| compound | system | theory | remark | isotropic hyperfine parameter a(⁶⁹Ga) [MHz] | dipolar hyperfine coupling T(⁶⁹Ga) (A∥ = A_iso + 2T) [MHz] |
|---|---|---|---|---|---|
| alpha-GaN | B_{Ga}–Mn_{Ga}, charge -1, spin 5/2, about C1 symmetry, nucleus: Ga with 4 N at 1.90 to 1.96 Å, 3.24 Å from the atom with the most spin | DFT-HSE06 | the isotropic part lacks core polarization | 9.15 | 0.58 |
| monoclinic Ga2O3 | N_{O}–Li_{i}, charge +1, spin 1/2, on the O site with 3 Ga at a mean 1.87 Å, about C1 symmetry, nucleus: Ga with 4 O at 1.82 to 1.88 Å, 3.41 Å from the atom with the most spin | DFT-HSE06 | the isotropic part lacks core polarization | -6.35 | 0.38 |
| 3C-GaP | V_{Ga}–H_{i}, charge -1, spin 1/2, about Cs symmetry, nucleus: Ga with 4 P at 2.35 to 2.38 Å, 2.35 Å from the atom with the most spin, mean of 2 alike | DD-PBE0 on HSE06 geometries | the isotropic part lacks core polarization | -33.6 | 3.33 |